Calculated properties

- PdF2-type cobalt(II) fluoride: r²SCAN+U average spin moment m_s per Co site including the moments it induces 3 Bohr magnetons
- Cr2OSe (P21/m): r2SCAN meta-GGA elastic constant C11 181 GPa, elastic constant C12 46.0 GPa, elastic constant C13 78.7 GPa, elastic constant C22 121 GPa, elastic constant C23 63.0 GPa, elastic constant C33 185 GPa
- Na2Y2NpSe6 (C2/m): r²SCAN+rVV10 ΔE_f -1.86 eV per atom
- tetragonal Ti3TaRh2 intermetallic (P4/mmm): r2SCAN meta-GGA ρ × λ (worst axis) 39.5 ×10⁻¹⁶ Ω m²
- C9H18N2O2 (P-1): r²SCAN+rVV10 computed VBM–CBM gap 4.57 eV
- Hf2Mn2In (Cmmm): r2SCAN meta-GGA smallest manganese–manganese separation d_min 2.62 Å, shortest Mn–In bond length 2.73 Å, shortest Hf–Mn bond length 2.83 Å
- hexagonal Ti3MnNi2Al3 intermetallic (P-62m): r2SCAN meta-GGA net spin moment 0.08 μB per atom
- trigonal SrMgAg2Zn2 intermetallic (P-3m1): r2SCAN meta-GGA CIELAB lightness 86, CIELAB a* 10, CIELAB b* (+ yellow, − blue) 8, CIE 1976 a,b chroma 13